First-principles data

At the DFT (r2SCAN) level, Pb4CdSe5 in I4/mmm shows a bulk modulus B0 of 47 GPa.
According to DFT (r2SCAN), Na3Ba3Sb2Bi in P-62m has a bulk modulus B0 of 28 GPa.
According to SevenNet-0 (machine-learned potential), Zr2Ag2Mg3Sn in Fmmm has a bulk modulus B0 of 77 GPa.
At the DFT (PBEsol) level, Ru3Hf3GeSi2 in P-62m shows a bulk modulus B0 of 212 GPa.
According to DFT (r2SCAN), PbGeAs2O8 in C2/m (on the lattice of BaGeAs2O8) has a bulk modulus B0 of 60 GPa.
According to DFT (PBEsol), Bi2AcLi2Na in P-3m1 has a bulk modulus B0 of 36 GPa.
At the DFT (r2SCAN) level, Sn2HfLa2 in Immm shows a bulk modulus B0 of 67 GPa.
At the MACE-MPA-0 (machine-learned potential) level, Ni2MgSi2 in Cmcm shows a bulk modulus B0 of 116 GPa.
At the MACE-MPA-0 (machine-learned potential) level, PtTa7 in I4/mmm shows a bulk modulus B0 of 242 GPa.
According to DFT (PBEsol), TiNbSn2As2 in P4mm has a bulk modulus B0 of 115 GPa.
At the SevenNet-l3i5 (machine-learned potential) level, Mg2TiSiN4 in Pmc21 shows a bulk modulus B0 of 144 GPa.
According to DFT (PBEsol), Ti3NiTe6 in R-3 has a bulk modulus B0 of 64 GPa.
According to r²SCAN+D3(BJ), MoO2 in R3m has a bulk modulus B0 of 111 GPa.
According to PET-OMat-S (machine-learned potential), CrTa7 in C2/m has a bulk modulus B0 of 191 GPa.
According to PBEsol+D3, SnMgCl6 in P312 has a bulk modulus B0 of 43 GPa.
At the HSE12s level, CoCaGe in P4/nmm shows a bulk modulus B0 of 60 GPa.
At the DFT (PBEsol) level, double perovskite MoCoBa2O6 shows a bulk modulus B0 of 151 GPa.
According to hybrid DFT (HSE06), SnW3 in Pm-3n has a bulk modulus B0 of 269 GPa.
At the SevenNet-l3i5 (machine-learned potential) level, Sn2Cd2MgS5 in R-3m shows a bulk modulus B0 of 66 GPa.
At the hybrid DFT (HSE06) level, Cd2CuC10N4O8H14Cl4 in P-1 shows a bulk modulus B0 of 14 GPa.
According to PET-OMat-S (machine-learned potential), CdCrO2 in R-3m has a bulk modulus B0 of 121 GPa.
According to hybrid DFT (HSE06), TaCoNiGa in F-43m (on the lattice of TaCoNiAl) has a bulk modulus B0 of 225 GPa.
According to HSE06+D3(BJ), RuSrAs in P4/nmm has a bulk modulus B0 of 40 GPa.
At the MACE-MPA-0 (machine-learned potential) level, Rh2Cr in I4/mmm shows a bulk modulus B0 of 209 GPa.